DFT results

DFT (PBE) gives MnCuZn2(110) (space group #123) (7.7 Å film) an E_vac − EF of 4.31 eV.
DFT (r2SCAN) gives a (10-10) film of PdTe2 (about 11 Å thick, with Se for the outermost Te) an E_vac − EF of 5.37 eV.
DFT (r2SCAN) gives TiTaNbC3(010) (space group #44) (8.8 Å film) an E_vac − EF of 3.60 eV.
DFT (r2SCAN) predicts that the (10-10) surface of Au5CuSn6 (space group P-3m1) (11.2 Å film) has an E_vac − EF of 4.46 eV.
DFT (r2SCAN) predicts that a sheet of SnCuO2 (space group P4mm) (1 layer) (remark: doubtful) has an E_vac − EF of 5.30 eV.
DFT (PBEsol) predicts that an I dopant on a Se site (next to 2 Sn and 1 Ti) in a sheet of ZrTiSnSe6 (8.33% I) (remark: doubtful) has an E_vac − EF of 5.41 eV.
DFT (PBE) gives Fe2CoNi(010) (space group #8) (5.0 Å film) an E_vac − EF of 4.27 eV.
WC predicts that rock-salt YBi(001) (9.4 Å film) has an E_vac − EF of 3.88 eV.
DFT (PBE) predicts that HfVN2(001) (space group #59) (15.3 Å film) has an E_vac − EF of 3.66 eV.
vdW-DF2 predicts that the (100) surface of umangite (Cu3Se2) (6.2 Å film) has an E_vac − EF of 5.53 eV.
In experiments on NbC (Fm-3m), the work function is 4.02 eV (298 K). DFT (LDA) gives NbC(10-10) (space group #194) (6.4 Å film) an E_vac − EF of 4.05 eV.
DFT (LDA) predicts that the (11-20) surface of RuIrSi4 (space group R-3m) (7.7 Å film) has an E_vac − EF of 4.93 eV.